Simulation summary

formula & space group & system & theory & remark & result \\
\hline
zinc blende Al0.75Sc0.25N with Ge on 6.25% of the cation sites and compensating vacancies on 2.08% of the cation sites & - & stress-free, one quasi-random Al32Sc12Ge3N48 cell & r²SCAN+rVV10 & - & effective coordination number of Al 4.0; mean bond length of Al 1.905 Å; effective coordination number of Sc 3.9; mean bond length of Sc 2.064 Å; effective coordination number of Ge 3.9; mean bond length of Ge 1.869 Å \\
6-atom Mo cluster on bare β-Mo₂N(001) & - & lowest form found, unreacted with the surface & RPBE & the same calculation in r2SCAN+rVV10 missed its lab check; rests on an intact structure that is metastable against reacting with the surface & energy to split into adsorbed clusters of 4 and 2 atoms 1.55 eV; energy to split into adsorbed clusters of 3 and 3 atoms 2.13 eV \\
rutile tin dioxide & P4₂/mnm, No. 136 & Al-on-Sn substitution, charge +1, spin 1, about C1 symmetry, nucleus: Sn with 6 O at 2.02 to 2.24 Å, 2.24 Å from the atom with the most spin & DD-PBE0 on HSE06 geometries & the isotropic part lacks core polarization & isotropic ¹¹⁹Sn hyperfine coupling a 50.0 MHz; axial ¹¹⁹Sn hyperfine coupling b (A∥ = a + 2b) 2.74 MHz \\
gas-phase negative ion formation via e⁻ + LuOF → LuO + F⁻ & - & - & ωB97M-V//ωB97X-D3(BJ) & not checked against measurements & thermochemical threshold energy at 0 K 2.46 eV \\
NbSiAs & P4/nmm & r2SCAN structure & DFT-r2SCAN & - & mean Fermi velocity 4.59 ×10⁵ m/s \\
amorphous SiO2 with 4.1 OH per nm² & - & reaction O-H* + Hf(OtBu)4 → O-Hf(OtBu)3* + tBuOH (Hf(OtBu)4 = tetrakis(tert-butoxo)hafnium) at a full inhibitor layer of trimethoxy(propyl)silane (bound by Si(nPr)(OMe)3 + H* → SiC5H13O2* + CH4O; 2.8 per nm²), 1.45 nm² cell, gas at 10 Pa & transition-state theory on r²SCAN+rVV10 & not checked against measurements; from a constrained structure, not a true saddle; one patch of a glass that a learned potential made; the final products' energy is unknown; the slab has a lower form; with estimated vibrations & log10 of the net rate per site in s⁻¹, ignoring competing reactions (150 °C) -53.1; log10 of the net rate per site in s⁻¹, ignoring competing reactions (250 °C) -44.6; log10 of the net rate per site in s⁻¹, ignoring competing reactions (350 °C) -38.7 \\
NH₂/Rh(111) & - & 1.01 nm² cell & rev-vdW-DF2 & - & work function (7.9 per nm²) 2.86 eV; mean Bader charge per adsorbate (7.9 per nm²) -0.32 e; work function (11.9 per nm²) 3.34 eV; mean Bader charge per adsorbate (11.9 per nm²) -0.30 e \\
wurtzite zinc oxide & P6₃mc, No. 186 & Mn-on-Zn substitution, charge +1, spin 2, about Cs symmetry, nucleus: Zn with 4 O at 1.95 to 2.02 Å, 3.26 Å from the atom with the most spin, mean of 2 alike & PBEsol on HSE06 geometries & - & quadrupole coupling eQVzz/h of ⁶⁷Zn 10.1 MHz; net spin on the atom (in its Voronoi cell) 0.009 electrons \\